First-principles data

[LAK on r²SCAN geometries] amorphous InGaZnO4 of low density (5.53 g/cm³), In atom (bonded to 4 O; to 5 O without the defect; 2.47 Å from the defect) at an O vacancy holding one H (charge -1; as H on metal; the missing O was bonded to 1 In, 2 Ga and 1 Zn; nearest metals Ga at 1.8 Å, In at 2.5 Å, Ga at 2.5 Å, Zn at 2.7 Å and Zn at 2.9 Å) (remark: such values missed their lab check, which had only other elements; a learned potential made the glass; it may ionize in a larger cell; metals trap two of the electrons, and in HSE06 such forms are almost never as stable as charge +1; includes a lasting rearrangement of the glass): indium-115 quadrupolar coupling C_Q = -231 MHz